| compound | symmetry | system | method | remark | result |
|---|---|---|---|---|---|
| Hf-Sn compound Hf3Sn | No. 63 | (010) surface plane | r2SCAN+rVV10 | - | work function φ 3.95 eV |
| Bi13O20 | I23 | (111) surface | r2SCAN | - | E_surf 0.53 J/m^2 |
| europium vanadium oxide Eu2VO4 | No. 139 | (100) surface plane | r2SCAN | - | E_surf 1.19 J/m^2 |
| Hf-Ag-Ga compound Hf3Ag4Ga4 | No. 71 | (121) surface plane | r2SCAN | - | E_surf 1.31 J/m^2 |
| Pt-Au compound Pt5Au4 | No. 164 | - | r2SCAN+rVV10 | - | V/N 16.1 Å^3/atom |
| magnesium titanium nitride Mg4TiN4 | No. 63 | (011) surface plane | r2SCAN | - | E_surf 1.63 J/m^2 |
| ordered MoTe1.5Se0.5 | No. 11 | - | G0W0 with the Wannier-Mott model (from r2SCAN) | estimated for the indirect exciton, with the direct one at 1.13 eV, and with the binding by the Wannier-Mott model | theoretical G0W0+BSE optical gap 0.94 eV |
| MnGe2Se4 | No. 12 | - | HSE06+D3 | - | V/N 24.5 Å^3/atom |
| strontium calcium germanide SrCaGe | No. 62 | (001) surface plane | r2SCAN | on (001), nearest to Sr | dissociative adsorption barrier of gas-phase H2 (r2SCAN) 0.032 eV |
| Ca3(PO4)2 (tricalcium phosphate) | No. 166 | - | HSE06 | - | theoretical band-gap energy 7.55 eV |
| manganese nickel germanide Mn3Ni7Ge2 | No. 139 | - | r2SCAN | - | modulus of elasticity in shear 75 GPa; elastic modulus 198 GPa |
| La4MgSi3O13 | No. 173 | - | r2SCAN | - | modulus of elasticity in shear 53 GPa; elastic modulus 141 GPa |
| Mn2VSbO6 | No. 1 | - | r2SCAN+U | - | modulus of elasticity in shear 58 GPa; elastic modulus 156 GPa |
| titanium palladium gallium nitride Ti6PdGaN2 | No. 225 | (100) surface plane | r2SCAN | - | r2SCAN-calculated hydrogen adsorption energy ΔE_H -0.97 eV; r2SCAN Ead(OH) -2.465 eV; r²SCAN adsorption energy difference ΔE_H − ΔE_OH 1.49 eV |
| Nb4SiTe4 | Pbam | - | r2SCAN | - | volumetric mass density 5.99 g cm⁻³; decomposition energy ΔEd (compound minus competing phases) -122 meV per atom; E_coh 5.11 eV per atom; DOS at the Fermi level 0.13 per eV per atom |
| Cs2Sb3Te6 | No. 12 | (110) surface plane | r2SCAN+rVV10 | - | E_surf 0.25 J/m^2 |